Calculated properties

With TPSS, we obtain for platinum incorporated on the vanadium sublattice in tetragonal LaVO₄ (I4₁/amd, tetragonal) (25% Pt-doped) a total magnetic moment per cell of 1 μB and a maximum local spin moment of 0.418 μB.

Calculations on Al substituting for Zn in ZnTiNb2O8 (P2) (1 in 4) with PBEsol yield a total magnetic moment per cell of 1 μB and a maximum local spin moment of 0.112 μB.

With r²SCAN+D3(BJ)-ATM, we obtain for nitrogen incorporated on the oxygen sublattice (4-fold site) in KLaTi₂O₆ (C2/m, monoclinic) (on 1 of 18 sublattice sites) a total magnetic moment per cell of 1 μB and a maximum local spin moment of 0.698 μB.

With PBEsol, we obtain for a neutral iodine monovacancy (site 2 of 3) in ordered Na₀.₈Li₀.₂I (R3̄m, rhombohedral) (simulation box of 30 atoms) a total magnetic moment per cell of 1 μB and a maximum local spin moment of 0.034 μB.

Calculations on Hg₃Zn₁₂S₃As₂Se₁₀ (Cm, monoclinic) (middle dopant pair) with PBEsol (remark: doubtful) yield a total magnetic moment per cell of 0.133 μB and a maximum local spin moment of 0.025 μB.

Calculations on a neutral Ni vacancy in MgNiO3 (R-3) (40-atom cell) with r²SCAN+rVV10 yield a total magnetic moment per cell of 4 μB and a maximum local spin moment of 0.691 μB.

Calculations on a neutral chlorine monovacancy in ThOHCl (R3̄m, rhombohedral) (simulation box of 32 atoms) with rVV10 yield a total magnetic moment per cell of 1 μB and a maximum local spin moment of 0.055 μB.

Calculations on chlorine incorporated on the oxygen sublattice in a sheet of TeO₃ (on 1 of 24 sublattice sites) with PBEsol (remark: doubtful) yield a total magnetic moment per cell of 0.500 μB and a maximum local spin moment of 0.059 μB.

Calculations on a neutral potassium monovacancy in CsKNaP (P3̄m1, trigonal) (simulation box of 32 atoms) with PBEsol+D3 yield a total magnetic moment per cell of 0.952 μB and a maximum local spin moment of 0.204 μB.

Calculations on cobalt incorporated on the molybdenum sublattice in scheelite-type SrMoO₄ (I4₁/a, tetragonal) (on 1 of 8 sublattice sites) with PBEsol yield a total magnetic moment per cell of 1 μB and a maximum local spin moment of 0.495 μB.

With r2SCAN, we obtain for a neutral tantalum antisite on the aluminum site (site 1 of 2) in Al₂TaNbO₈ (C2, monoclinic) (simulation box of 24 atoms) (remark: doubtful: the moment doesn't fit the electron count, so bands are partly filled on this k-mesh) a total magnetic moment per cell of 0.927 μB and a maximum local spin moment of 0.698 μB.

With PBEsol, we obtain for Ba2Ga4PSe7 (C222) (close pair) (remark: doubtful: the moment doesn't fit the electron count, so bands are partly filled on this k-mesh) a total magnetic moment per cell of 1.387 μB and a maximum local spin moment of 0.276 μB.

With rev-vdW-DF2, we obtain for a neutral astatine antisite on the cadmium site (site 1 of 2) in CdAt₂ (R3̄m, rhombohedral) (simulation box of 24 atoms) (remark: doubtful: the moment doesn't fit the electron count, so bands are partly filled on this k-mesh) a total magnetic moment per cell of 0.556 μB and a maximum local spin moment of 0.180 μB.

With PBEsol+SOC, we obtain for a neutral iron antisite on the gallium site in FeGaAl (I4mm, tetragonal) (simulation box of 27 atoms) (remark: doubtful: the moment doesn't fit the electron count, so bands are partly filled on this k-mesh) a total magnetic moment per cell of 5.294 μB, a maximum local spin moment of 2.707 μB and a largest single-atom μ_orb (magnitude) of 0.055 μB.

Calculations on chlorine incorporated on the selenium sublattice in Cu₂HgSnS₂Se₂ (Fmm2, orthorhombic) (12.5% Cl-doped) with PBEsol+D3(BJ) (remark: doubtful: the moment doesn't fit the electron count, so bands are partly filled on this k-mesh) yield a total magnetic moment per cell of 0.898 μB and a maximum local spin moment of 0.196 μB.

Calculations on Bi substituting for S (site 2 of 6) in Hg2Zn5S6Te (R3m) (1 in 18) with PBEsol (remark: doubtful) yield a total magnetic moment per cell of 0.472 μB and a maximum local spin moment of 0.102 μB.